Computed values

YScAg₂ (P4/mmm) | DFT (LDA) | calculated band gap 0.00 eV
TiNiGa (P-62m) | r2SCAN+SOC | calculated band gap 0.00 eV